Computed values

## a free-standing (101) film of 7 cation layers cut from monoclinic (P21/c) Hf0.5Zr0.5O2, Hf and Zr in alternate planes, bare
r²SCAN+rVV10 results
remark: not checked against measurements
⟨d_bond⟩ in cation layer 1 from the surface (both faces averaged): 2.029 angstrom
⟨d_bond⟩ in cation layer 2 from the surface (both faces averaged): 2.114 angstrom
⟨d_bond⟩ in cation layer 3 from the surface (both faces averaged): 2.131 angstrom
⟨d_bond⟩ in cation layer 4 from the surface (both faces averaged): 2.132 angstrom